{"compound": "Ni2CoTe2", "space_group": "Ibam", "system": "(010) surface, film thickness 20.7 Å", "method": "HISS", "work function [eV]": 4.84}
{"compound": "Fe4Pt4Ni", "space_group": "I4/mmm", "system": "(100) surface, 16.1 Å film", "method": "DFT-LDA", "work function [eV]": 4.86}
{"compound": "La2Ni2Zn", "space_group": "Immm", "system": "(100) surface, 4.3 Å film", "method": "r²SCAN", "work function [eV]": 2.80}
{"compound": "In6Mg5Sr", "space_group": "Cmmm", "system": "(010) surface, film thickness 21.2 Å", "method": "r²SCAN", "work function [eV]": 3.81}
{"compound": "BaBi3", "space_group": "Pm-3m", "system": "(111) surface, 5.8 Å film", "method": "r²SCAN", "remark": "doubtful", "work function [eV]": 3.18}
{"compound": "Sc2Zr2Ag", "space_group": "I4/mmm", "system": "(110) surface, 6.7 Å film", "method": "r2SCAN+D3(BJ)", "work function [eV]": 3.32}
{"compound": "Zn2AuY3", "space_group": "P-3m1", "system": "(10-10) surface, film thickness 13.0 Å", "method": "r2SCAN+SOC", "work function [eV]": 3.45}
{"compound": "Mo2TaTi", "space_group": "P4mm", "system": "(110) surface, film thickness 11.1 Å", "method": "DFT-LDA", "work function [eV]": 4.76}